DFT results

formula & space group & functional & remark & net magnetization [Bohr magnetons per atom] \\
\hline
trigonal SmTa$_{26}$C$_{27}$ & P-3m1 & DFT-r2SCAN & 4f moments left out & 0.00 \\
tetragonal LiMgZr$_{2}$Pd$_{2}$ & P4mm & DFT-r2SCAN & - & 0.00 \\
orthorhombic Pm$_{2}$Zr$_{2}$O$_{7}$ & Ama2 & DFT-r2SCAN & 4f moments left out & 0.00 \\
orthorhombic Sc$_{12}$Co$_{2}$Ru$_{2}$IrSn & Immm & DFT-r2SCAN & the magnetic order is undecided & 0.01 \\
orthorhombic Li$_{2}$SiTeS$_{2}$ & Cmc2$_{1}$ & DFT-r2SCAN & - & 0.00 \\
SrCa2CuZn2Si3 & Cmcm & DFT (LDA) & - & 0.00 \\
CoNi3Pt2 & P2/c & DFT-r2SCAN & - & 0.85 \\
triclinic Co$_{2}$Ni$_{13}$ & P-1 & DFT-r2SCAN & - & 0.87 \\
hexagonal Zr$_{7}$W$_{2}$Ge$_{2}$C$_{8}$ & P6$_{3}$/mmc & DFT-r2SCAN & - & 0.00 \\
triclinic La$_{3}$NTe$_{3}$ & P-1 & r²SCAN+rVV10 & - & 0.00 \\
orthorhombic NaLiTe & Pnma & r²SCAN+rVV10 & - & 0.00 \\
SnSb2 & R-3m & rev-vdW-DF2 & - & 0.00 \\